{"compound": "In2SiSe", "space_group": "I-42d", "method": "r2SCAN meta-GGA", "calculated E_g [eV]": 0.8}
{"compound": "CdTiB2O6", "space_group": "R-3", "method": "HSE06 hybrid DFT", "magnetic moment [μB/atom]": 0.0}
{"compound": "In3AgSb2Te2", "space_group": "P-4m2", "method": "HSE06 hybrid DFT", "calculated smallest valence-to-conduction band separation at the same k-point [eV]": 0.45}
{"compound": "SnCdBi8Ge6Se20", "space_group": "P3m1", "system": "ISPIN = 1", "method": "r2SCAN+rVV10", "E_f [eV per atom]": -0.4}
{"compound": "InGaTe3", "space_group": "Cc", "method": "r2SCAN+rVV10", "shear modulus [GPa]": 16, "elastic modulus (E) [GPa]": 39}
{"compound": "In2AgI3", "space_group": "Pnma", "method": "r2SCAN+rVV10", "volume [Å3/atom]": 37}
{"compound": "GaZr", "space_group": "Cmcm", "method": "r2SCAN meta-GGA", "magnetic moment [μB/atom]": 0.0}
{"compound": "Bi24NbSb7Te48", "space_group": "P1", "method": "r2SCAN+rVV10", "B_0 [GPa]": 25}
{"compound": "BaAlBO4", "space_group": "P21/c", "method": "HSE06 hybrid DFT", "calculated E_g [eV]": 5.7}
{"compound": "GeAs2Te4", "space_group": "R-3m", "method": "G0W0 with spin-orbit coupling", "calculated E_g [eV]": 0.3}
{"compound": "CaMnF6", "space_group": "R-3", "system": "neutral Mn vacancy", "method": "r2SCAN+U", "M_tot(with vacancy) − M_tot(pristine) [μB]": -3}
{"compound": "Sn7TiO16", "space_group": "Immm", "system": "Au atom occupying a Sn lattice site (Au(Sn))", "method": "the study of a defect (r2SCAN, against HSE06's band edges)", "energy of formation of the defect with the Fermi energy at the gap centre, in the growth limit that favours it [eV]": 3.04}